DFT results

gas-phase formation of MoO(SiH$_3$)F$_3$ and HF from MoOF$_4$ and SiH$_4$ by silylation
functional: CCSD(T)//ωB97X-D3(BJ) (ωB97X-V for some structures)
remark: not checked against measurements; its basis overbinds saddles with such heavy atoms, so the barrier is probably too low
Δ‡H at 298 K (singlet PES, referenced to separated reactants): 181.4 kJ mol⁻¹

O-transfer channel of the gas-phase MoCl$_4$ + N$_2$O reaction leading to MoOCl$_4$ + N$_2$
functional: CCSD(T)//ωB97X-D3(BJ)
remark: the same calculation in ωB97M-V missed its lab check on transition metals' reaction enthalpies
H(products) − H(reactants) at 298 K: -304.6 kJ mol⁻¹

Si (space group Fd$\bar{3}$m, #227), silicon recoil atom, PKA bonded to 4 Si, 144-atom supercell, T = 0 K, recoil about 3° off [$\bar{2}$$\bar{1}$$\bar{1}$] and 59° from the direction to a bonded neighbor, impact parameter 0.8 Å with the Si atom 4.4 Å ahead
functional: r²SCAN molecular dynamics
peak displacement of the struck atom (6.91 eV recoil): 2.18 angstrom
peak displacement of the struck atom (8.29 eV recoil): 2.54 angstrom
peak displacement of the struck atom (9.95 eV recoil): 2.98 angstrom
peak displacement of the struck atom (10.9 eV recoil): 3.28 angstrom
peak displacement of the struck atom (11.9 eV recoil): 4.92 angstrom

amorphous mixed oxide of indium, gallium and zinc in the atomic proportions 2:1:3, In atom (bonded to 6 O; 2.81 Å from the defect) at interstitial H (charge +1; as a hydroxyl; nearest metals Zn at 2.4 Å, Zn at 2.4 Å, In at 2.7 Å, In at 2.8 Å and In at 2.8 Å)
functional: DFT (r2SCAN)
remark: not checked against measurements; a learned potential made the glass; without the cell's charged background, about 0.2 eV higher per unit of positive charge; with the core hole its sign may differ
initial-state chemical shift of the In 1s binding energy from its mean in the defect-free film: -0.24 eV
initial-state indium 1s core-electron binding energy minus that of the same atom without the defect: 0.00 eV

about 10 Å of melt-quenched Ta$_2$N sandwiched between fcc Cu(111) contacts, lowest-energy of 3 small supercells, listed bottom upward, close-packed rows parallel, leads in a twin relation
functional: PBEsol + Landauer transport
remark: the same calculation in r2SCAN missed its lab check on sharp joins of pure metals; a learned potential made the glass
AR: 2.63 fΩ m²
mean electron reflection probability: 74.6 %
Landauer–Büttiker conductance per unit area: 0.2834 ×10¹⁵ S/m²

AlH$_2$Cl* → AlHCl* + H* on Ru(0001)
functional: harmonic transition-state theory on rev-vdW-DF2
remark: this method missed its lab check on barriers
log10 of the reverse rate constant in s⁻¹ at 300 °C, per site at unit coverages: 12.4
base-10 logarithm of the reactive sticking coefficient at 300 °C: 0.0

Al8Mo3 (space group C2/m), Al vacancy, site of multiplicity 4 and symmetry m, lowest such form found, cell with β = 101°
functional: RPBE + dilute-defect thermodynamics with r²SCAN vibrations
remark: the same calculation in r2SCAN missed its lab check on diffusion in compounds
log10 c$_{eq}$ (per lattice site) at 400 °C, stoichiometric composition: -14.0
log10 of the equilibrium defect site fraction (per lattice site) at 400 °C, 0.2 at.% Al excess: -16.6
log10 of the equilibrium defect site fraction (per lattice site) at 400 °C, 0.2 at.% Mo excess: -11.6

LiNbO3-type LiO$_3$Ta, fluorine interstitial
functional: r²SCAN with HSE06 band edges
remark: a lower state may be missing; the host's gap is unsure; the carriers probably lie mostly on the host's atoms; the guest may have taken a host atom's site
(+3/+2) level relative to the valence band maximum: 1.23 eV
(+3/+2) level's depth below the conduction band minimum: 4.21 eV
(+2/+1) level relative to the valence band maximum: 1.49 eV
(+2/+1) level's depth below the conduction band minimum: 3.94 eV
(+1/−1) level relative to the valence band maximum: 2.34 eV
(+1/−1) level's depth below the conduction band minimum: 3.10 eV